compound	space group	method	spectral position of the reflectivity minimum [nm]	dip reflectivity R_dip [%]
TmAgSn	P6_3mc	r2SCAN	410	44
ThGe2	Cmcm	r2SCAN	400	47
VCrPd	P4/nmm	r2SCAN	490	53
YPt6Cu	P4/mmm	r2SCAN	620	57